At the DFT (r2SCAN) level, BaO$_{12}$Sr$_2$Y$_6$ (space group P-6) shows a nearest-neighbour Y–O distance of 2.22 Å, a nearest-neighbour Sr–O distance of 2.54 Å and a nearest-neighbour Ba–O distance of 2.79 Å.
At the DFT (r2SCAN) level, Cu$_3$Pd$_3$Zn$_2$ (space group Pmmm) shows a density of states at the Fermi level of 0.26 per eV per atom.
According to DFT (r2SCAN), LiS$_7$SiY$_3$ (space group P6$_3$) has a volume per atom of 20 Å³ per atom.
According to DFT (r2SCAN), Co$_2$FePdSe$_6$ (space group R3) has a ρ × λ (worst axis) of 26.4 ×10⁻¹⁶ Ω m² and a current spin polarization of 69 %.